At the PBE+D3(BJ) level, hexagonal ZnSiN2 [P-6m2] (at 12 GPa) shows a D(E) averaged from about 0.2 eV below to about 0.2 eV above EF of 0.252 states/eV per atom and a Fermi-surface average of vF of 5.416 10⁵ m/s.
According to DFT-PBEsol, tetragonal Mg-Pd-Ag compound Mg2PdAg [P4/mmm] (+3.6% biaxial strain in the (110) plane) has a D(E) averaged from about 0.2 eV below to about 0.2 eV above EF of 0.351 states/eV per atom, a Fermi-surface average of vF of 9.243 10⁵ m/s, a strain energy per atom of 16.94 meV per atom and a direction-averaged in-plane stress σip (positive for tension) of 4.298 GPa.
At the DFT-PBE level, an atomically thin sheet of zirconium tantalum selenide (ZrTaSe4) shows a D(E) averaged from about 0.2 eV below to about 0.2 eV above EF of 0.376 states/eV per atom.
According to vdW-DF-cx, rhombohedral MgGePBi [R3m] has a D(E) averaged from about 0.2 eV below to about 0.2 eV above EF of 0.378 states/eV per atom and a Fermi-surface average of vF of 7.208 10⁵ m/s.
According to rSCAN, fcc Rh has a D(E) averaged from about 0.2 eV below to about 0.2 eV above EF of 1.287 states/eV per atom and a Fermi-surface average of vF of 6.211 10⁵ m/s.
According to RPBE, Sc2PBr [P4/mmm] has a D(E) averaged from about 0.2 eV below to about 0.2 eV above EF of 1.231 states/eV per atom and a Fermi-surface average of vF of 2.570 10⁵ m/s.
According to DFT (LDA), tetragonal silver hafnium oxide (Ag2Hf2O5) [P4/mmm] (on the lattice of Na2Hf2O5) (remark: doubtful) has a D(E) averaged from about 0.2 eV below to about 0.2 eV above EF of 0.091 states/eV per atom.
According to DFT (LDA), orthorhombic hafnium niobium titanium silicide (HfNbTi2Si4) [Pmmm] has a D(E) averaged from about 0.2 eV below to about 0.2 eV above EF of 0.573 states/eV per atom.
At the DFT (LDA) level, cubic La-Tl compound La3Tl [Pm-3m] (+1.2% biaxial strain in the (001) plane) shows a D(E) averaged from about 0.2 eV below to about 0.2 eV above EF of 1.439 states/eV per atom and a Fermi-surface average of vF of 2.651 10⁵ m/s.
At the LAK level, rhombohedral NbPCl [R3m] shows a D(E) averaged from about 0.2 eV below to about 0.2 eV above EF of 0.784 states/eV per atom and a Fermi-surface average of vF of 2.797 10⁵ m/s.
At the vdW-DF-cx level, rhombohedral MgGePSb [R3m] shows a D(E) averaged from about 0.2 eV below to about 0.2 eV above EF of 0.575 states/eV per atom.
At the revPBE level, monoclinic Ni3PdGeSi3 [Pm] shows a D(E) averaged from about 0.2 eV below to about 0.2 eV above EF of 0.322 states/eV per atom.
At the DFT-PBE level, Hg2STe [P4/mmm] shows a D(E) averaged from about 0.2 eV below to about 0.2 eV above EF of 0.512 states/eV per atom and a Fermi-surface average of vF of 6.214 10⁵ m/s.
According to WC, tetragonal Rh-Co-Al compound RhCoAl2 [P4/mmm] has a D(E) averaged from about 0.2 eV below to about 0.2 eV above EF of 0.354 states/eV per atom, a Fermi-surface average of vF of 3.576 10⁵ m/s, a spin polarisation near the Fermi level of 23.98 % and a maximum local spin moment of 0.250 μ_B.
At the DFT (LDA) level, fcc Al (at 9 GPa) shows a D(E) averaged from about 0.2 eV below to about 0.2 eV above EF of 0.358 states/eV per atom and a Fermi-surface average of vF of 14.73 10⁵ m/s.
According to DFT-PBEsol, an atomically thin sheet of molybdenum rhenium sulfide (MoReS4) (+1.5% biaxial strain in its plane) has a D(E) averaged from about 0.2 eV below to about 0.2 eV above EF of 0.546 states/eV per atom, a strain energy per atom of 4.250 meV per atom and a mean in-plane 2D stress (positive = tensile) of 1.555 N/m.